Calculated properties

## bare Ru(0001), full inhibitor layer of benzenethiol (bound by PhSH → C6H5* + S* + ½ H2), 1.57 nm² cell, 1.9 molecules per nm²
optB88-vdW//r²SCAN+rVV10 results
remark: r2SCAN+rVV10 missed its lab check on layers' densities and losses; the first product reacted further; this form may be reached only by further steps
mean reaction energy per molecule: -4.09 eV
reaction energy of putting back the most weakly held molecule: -3.82 eV

## a-SiO₂ with an OH site density of 4.1 sites/nm², full inhibitor layer of dichlorodimethylsilane (bound by SiMe2Cl2 + H* → SiC2H6Cl* + HCl), 1.45 nm² cell, 2.8 molecules per nm²
ωB97M-V//r²SCAN+rVV10 results
remark: r2SCAN+rVV10 missed its lab check on layers' densities and losses; one patch of a glass that a learned potential made; the slab has a lower form; this layer may not form
mean reaction energy per molecule: -0.45 eV
reaction energy of putting back the most weakly held molecule: -0.40 eV

## a-HfO₂ with an OH site density of 6.7 sites/nm², full inhibitor layer of acetic acid (bound by AcOH + OH* → C2H3O2* + H2O), 1.19 nm² cell, 6.7 molecules per nm²
optB88-vdW//r²SCAN+rVV10 results
remark: r2SCAN+rVV10 missed its lab check on layers' densities and losses; one patch of a glass that a learned potential made
mean reaction energy per molecule: -0.37 eV
reaction energy of putting back the most weakly held molecule: -0.09 eV

## a-Al₂O₃ with an OH site density of 7.2 sites/nm², full inhibitor layer of acetic acid (bound by AcOH + OH* → C2H3O2* + H2O), 1.11 nm² cell, 5.4 molecules per nm²
optB88-vdW//r²SCAN+rVV10 results
remark: r2SCAN+rVV10 missed its lab check on layers' densities and losses; one patch of a glass that a learned potential made; the full layer is unfavourable at 200 °C and 100 Pa; the slab has a lower form
mean reaction energy per molecule: -0.39 eV
reaction energy of putting back the most weakly held molecule: -0.03 eV

## bare (111) face of copper, full inhibitor layer of 2,2,6,6-tetramethyl-3,5-heptanedione (enol) (bound by Hthd → C11H19O2* + ½ H2), 1.48 nm² cell, 1.3 molecules per nm²
rev-vdW-DF2//r²SCAN+rVV10 results
remark: r2SCAN+rVV10 missed its lab check on layers' densities and losses
mean reaction energy per molecule: -0.38 eV
reaction energy of putting back the most weakly held molecule: -0.35 eV

## bare (110) face of molybdenum, full inhibitor layer of hexanethiol (bound by HexSH → C6H13* + S* + ½ H2), 1.54 nm² cell, 2.6 molecules per nm²
r²SCAN+rVV10 results
remark: this method missed its lab check on layers' densities and losses; the first product reacted further; this form may be reached only by further steps
mean reaction energy per molecule: -4.53 eV
reaction energy of putting back the most weakly held molecule: -4.25 eV

## a-Si₃N₄ with an areal density of 4.3 per nm² for NH₂ and 4.3 per nm² for NH, full inhibitor layer of dichlorodimethylsilane (bound by SiMe2Cl2 + H* → SiC2H6Cl* + HCl), 1.16 nm² cell, 2.6 molecules per nm²
HSE06-D3(BJ)//r²SCAN+rVV10 results
remark: r2SCAN+rVV10 missed its lab check on layers' densities and losses; one patch of a glass that a learned potential made; the slab has a lower form
mean reaction energy per molecule: -0.16 eV
reaction energy of putting back the most weakly held molecule: 0.03 eV

## Ru(0001) surface covered by disordered RuO₂ with 3.8 OH/nm² (Ru native-oxide model), full inhibitor layer of acetylacetone (enol) (bound by Hacac + OH* → C5H7O2* + H2O), 1.57 nm² cell, 2.5 molecules per nm²
optB88-vdW//r²SCAN+rVV10 results
remark: r2SCAN+rVV10 missed its lab check on layers' densities and losses; its electronic state is in doubt; one patch of a glass that a learned potential made; sensitive to the site
mean reaction energy per molecule: -0.56 eV
reaction energy of putting back the most weakly held molecule: -0.09 eV